compound; system; functional; remark; result
amorphous HfO2 with 6.7 F per nm²; O atom (bonded to C, and to 2 Hf of the surface) of intact adsorbed HCOOH, coverage 0.84 per nm²; r²SCAN ΔSCF on r²SCAN+rVV10 geometries; "its lab check passed, but had no case like this; one small patch, and a learned potential made the glass; the surface is metastable, as it has a lower form; at best metastable, as a reacted form is lower; a bond of the surface opens"; "O 1s core ionization energy (relative to the vacuum level of the surface with no adsorbate, calibrated using one experimental peak) 539.08 eV; oxygen 1s core-electron binding energy shift (ΔCEBE) from the same level in the substrate 3.45 eV; O 1s initial-state shift vs. the substrate line 2.14 eV; core-hole screening contribution to the O 1s BE shift relative to the substrate signal 1.31 eV"
hydroxylated wurtzite ZnO(0001) with a bridging OH density of 5.6 × 10¹⁴ cm⁻²; "surface O atom (bonded to H and 2 Zn; 0.1 Å above the adsorbate-free surface's top heavy atom; one of 2 alike) beside the adsorbed product of the step O-H* + Hf(NMe2)4 → O-Hf(NMe2)3* + HNMe2, coverage 0.92 × 10¹⁴ cm⁻²"; HSE06 ΔSCF on r²SCAN+rVV10 geometries; "its lab check passed, but had no case like this; the slab has an unscreened polarization field; the slab's own field lowers the top's lines by roughly 0.2 eV against the substrate's; the product may have lower forms"; "O 1s core ionization energy (relative to the vacuum level of the surface with no adsorbate, calibrated using one experimental peak) 533.91 eV; oxygen 1s core-electron binding energy shift (ΔCEBE) from the same level in the substrate 0.80 eV"